With DFT (LDA), we obtain for the (010) surface plane of WMo₂ in Cmmm (13.2 Å thick film) an electronic DOS in a window of about ±0.2 eV centered on the Fermi energy of 0.695 states/eV per atom.
Calculations on a (100)-oriented slab of TiSi (~11 Å thick, outermost Ti replaced by Hf) with DFT-PBEsol (remark: doubtful) yield an electronic DOS in a window of about ±0.2 eV centered on the Fermi energy of 0.569 states/eV per atom.
Calculations on In2NAs in P3m1 with DFT-PBEsol yield an electronic DOS in a window of about ±0.2 eV centered on the Fermi energy of 0.190 states/eV per atom and an average Fermi velocity of 3.884 10⁵ m/s.
With DFT-PBEsol, we obtain for the (010) surface plane of W₃MoSi₈ in Immm (11.7 Å thick film) an electronic DOS in a window of about ±0.2 eV centered on the Fermi energy of 0.483 states/eV per atom.